According to transition-state theory on rev-vdW-DF2//r²SCAN+rVV10, the reaction Hf(NMe2)4 → C8H23HfN4* + H* (by C-H scission; Hf(NMe2)4 = tetrakis(dimethylamido)hafnium) at a full inhibitor layer of benzoic acid (bound by PhCOOH → C7H5O2* + ½ H2; 2.0 per nm²) on clean W(110) (1.48 nm² periodic slab, gas held at 10 Pa) (remark: not checked against measurements; assumes that the H is carried off; with estimated vibrations) has a log10 of the net rate per site in s⁻¹ at 150 °C, ignoring competing reactions of -7.0, a log10 of the net rate per site in s⁻¹ at 250 °C, ignoring competing reactions of -6.9 and a log10 of the net rate per site in s⁻¹ at 350 °C, ignoring competing reactions of -6.9.

At the transition-state theory on rev-vdW-DF2//r²SCAN+rVV10 level, the reaction O-H* + Hf(MeCp)2Me(OMe) → O-Hf(MeCp)2Me* + MeOH (Hf(MeCp)2Me(OMe) = methoxo(methyl)bis(methylcyclopentadienyl)hafnium) on dried amorphous SiO2, with strained, exposed Si and 1.4 free OH per nm² (1.45 nm² cell, gas at 10 Pa) (remark: this method missed its lab check on sticking probabilities; one patch of a glass that a learned potential made; the slab has a lower form; with estimated vibrations) shows a log10 of the net rate per site in s⁻¹ at 150 °C, ignoring competing reactions of -1.4, a log10 of the net rate per site in s⁻¹ at 250 °C, ignoring competing reactions of -0.6, a log10 of the net rate per site in s⁻¹ at 350 °C, ignoring competing reactions of -1.3 and a log10 of the net rate per site in s⁻¹ at 450 °C, ignoring competing reactions of -1.8.

According to transition-state theory on HSE06-D3(BJ)//r²SCAN+rVV10, the reaction O-[C3H9Si]* + GaMe3 → O-GaMe2* + [C3H9Si]Me (GaMe3 = trimethylgallium) at a full inhibitor layer of (dimethylamino)trimethylsilane (bound by SiMe3(NMe2) + H* → SiC3H9* + C2H7N; 2.5 per nm²), less one molecule per cell, on a-HfO2 with a surface OH coverage of 6.7 per nm² (1.19 nm² periodic slab, gas held at 10 Pa) (remark: not checked against measurements; one patch of a glass that a learned potential made; with estimated vibrations) has a log10 of the net rate per site in s⁻¹ at 150 °C, ignoring competing reactions of -17.6, a log10 of the net rate per site in s⁻¹ at 250 °C, ignoring competing reactions of -14.7 and a log10 of the net rate per site in s⁻¹ at 350 °C, ignoring competing reactions of -12.7.

At the transition-state theory on r²SCAN+rVV10 level, the reaction Ru(acac)3 → C15H20O6Ru* + H* (by C-H scission; Ru(acac)3 = tris(acetylacetonato)ruthenium) at a full inhibitor layer of butanethiol (bound by BuSH → C4H9S* + ½ H2; 5.7 per nm²), less one molecule per cell, on clean Ru(0001) (1.57 nm² periodic slab, gas held at 10 Pa) (remark: not checked against measurements; a product has no bond to the surface, and might desorb; assumes that the H is carried off; with estimated vibrations) shows a log10 of the net rate per site in s⁻¹ at 150 °C, ignoring competing reactions of -14.3, a log10 of the net rate per site in s⁻¹ at 250 °C, ignoring competing reactions of -12.9 and a log10 of the net rate per site in s⁻¹ at 350 °C, ignoring competing reactions of -11.9.

According to transition-state theory on rev-vdW-DF2//r²SCAN+rVV10, the reaction InCp → C5H4In* + H* (by C-H scission; InCp = (cyclopentadienyl)indium) at a full inhibitor layer of (dimethylamino)trimethylsilane (bound by SiMe3(NMe2) → SiC5H14N* + ½ H2; 2.0 per nm²) on clean Mo(110) (1.54 nm² periodic slab, gas held at 10 Pa) (remark: not checked against measurements; a higher saddle may lie on the way; from a constrained structure, not a true saddle; the inhibitors move aside, over an unknown barrier; the top may be a constrained point on the way into the layer; with estimated vibrations) has a log10 of the net rate per site in s⁻¹ at 150 °C, ignoring competing reactions of -2.9, a log10 of the net rate per site in s⁻¹ at 250 °C, ignoring competing reactions of -2.3 and a log10 of the net rate per site in s⁻¹ at 350 °C, ignoring competing reactions of -1.9.

At the transition-state theory on rev-vdW-DF2//r²SCAN+rVV10 level, the reaction C2H6ClSi* → CH3* + CH3ClSi* at a full inhibitor layer of dichlorodimethylsilane (bound by SiMe2Cl2 → SiC2H6Cl* + Cl*; 1.7 per nm²) on TiN (100), bare (1.78 nm² of surface per supercell) (remark: r2SCAN+rVV10 missed its lab check on layers' densities and losses; faster ways of decomposing weren't searched; the product can fall back, so it assumes a further step that takes 1 s; the products may lie far above their lowest places; with estimated vibrations) shows a log10 of the net rate per site in s⁻¹ at 150 °C, ignoring competing reactions of -15.6, a log10 of the net rate per site in s⁻¹ at 250 °C, ignoring competing reactions of -12.7, a log10 of the net rate per site in s⁻¹ at 350 °C, ignoring competing reactions of -10.7 and a log10 of the net rate per site in s⁻¹ at 450 °C, ignoring competing reactions of -9.2.

According to transition-state theory on optB88-vdW//r²SCAN+rVV10, the reaction C6H13S* → C6H13* + S* at a full inhibitor layer of hexanethiol (bound by HexSH → C6H13S* + ½ H2; 6.1 per nm²) on bare Cu(111) (1.48 nm² cell) (remark: r2SCAN+rVV10 missed its lab check on layers' densities and losses; the product can fall back, so it assumes a further step that takes 1 s; the products may lie far above their lowest places; with estimated vibrations) has a log10 of the net rate per site in s⁻¹ at 150 °C, ignoring competing reactions of -14.6.